Computed values

rhombohedral AlGePo (space group No. 166) was studied in r2SCAN+rVV10, where its average electron effective mass equals 0.07 m₀. Within r2SCAN meta-GGA, tetragonal Zr9Pt11 (space group No. 87) is found to have a total magnetic moment per atom of 0.00 μB/atom. orthorhombic Rh2BiAs (space group No. 31) was studied in linear response in r2SCAN, where its λep (r2SCAN) equals 0.56. Within r2SCAN meta-GGA, tetragonal Nb3Ga2 (space group No. 127) is found to have a modulus of rigidity of 106 GPa and a Young's modulus (Y) of 267 GPa. cubic Ba2LuPaO6 (space group No. 225) was studied in r2SCAN meta-GGA (remark: without LO-TO splitting), where its highest phonon wavenumber at q = 0 (without LO–TO splitting) equals 783 cm-1. Within phonons alone in r2SCAN, at 300 K, cubic Ta2MoTc (space group No. 225) is found to have a mean free path of conduction electrons at 300 K with the r2SCAN meta-GGA of 15.5 nm. TlHCO2 (space group Pnna) was studied in r2SCAN meta-GGA, where its mean atomic volume equals 15.6 Å³ per atom. Within DFT (PBEsol), monoclinic AuAsTe4 (space group No. 10) is found to have a total magnetic moment per atom of 0.00 μB/atom.